Simulation summary

At the r2SCAN with HSE06's shift level, In<sub>0.74</sub>Zn<sub>0.26</sub>O<sub>1.37</sub> glass (remark: a learned potential made the glass) shows a refractive index at 633 nm of 2.161. According to r2SCAN with HSE06's shift, amorphous H40C30Si20N10 at 2.137 g/cm³ (remark: a learned potential made the glass; this method failed a lab check: refractive index) has a refractive index at 633 nm of 2.161. According to r2SCAN with HSE06's shift, Si-H glass (46 at.% H, balance Si, mass density 1.951 g cm⁻³) (remark: a learned potential made the glass; this method failed a lab check: refractive index) has a refractive index at 633 nm of 3.027. According to r2SCAN with HSE06's shift, Si–N glass (85 at.% Si and 15 at.% N, mass density 2.255 g cm⁻³) (remark: a learned potential made the glass; this method failed a lab check: refractive index) has a refractive index at 633 nm of 3.999. At the r2SCAN with HSE06's shift level, Mg<sub>0.27</sub>Sn<sub>0.25</sub>Zn<sub>0.25</sub>Al<sub>0.23</sub>O<sub>1.365</sub> glass (remark: a learned potential made the glass) shows a refractive index at 633 nm of 1.873. At the r2SCAN with HSE06's shift level, In<sub>0.81</sub>Si<sub>0.19</sub>O<sub>1.59</sub> glass (remark: a learned potential made the glass) shows a refractive index at 633 nm of 1.998. At the r2SCAN with HSE06's shift level, In<sub>0.57</sub>Hf<sub>0.25</sub>Zn<sub>0.18</sub>O<sub>1.535</sub> glass (remark: a learned potential made the glass) shows a refractive index at 633 nm of 2.081. According to r2SCAN with HSE06's shift, glassy ITZO (Zn:Sn:In = 44:29:27) (remark: a learned potential made the glass) has a refractive index at 633 nm of 2.100. At the r2SCAN with HSE06's shift level, In<sub>0.54</sub>Sn<sub>0.29</sub>Zr<sub>0.17</sub>O<sub>1.73</sub> glass (remark: a learned potential made the glass) shows a refractive index at 633 nm of 2.092. According to r2SCAN with HSE06's shift, C-H-B-Si glass (26 at.% H, 23 at.% B and 8 at.% Si, balance C, mass density 2.093 g cm⁻³) (remark: a learned potential made the glass; this method failed a lab check: refractive index) has a refractive index at 633 nm of 2.349. According to r2SCAN with HSE06's shift, Si<sub>0.28</sub>La<sub>0.27</sub>Al<sub>0.23</sub>B<sub>0.22</sub>O<sub>1.64</sub> glass (remark: a learned potential made the glass) has a refractive index at 633 nm of 1.712. At the r2SCAN with HSE06's shift level, In<sub>0.61</sub>Ga<sub>0.29</sub>Si<sub>0.1</sub>O<sub>1.55</sub> glass (remark: a learned potential made the glass) shows a refractive index at 633 nm of 1.976.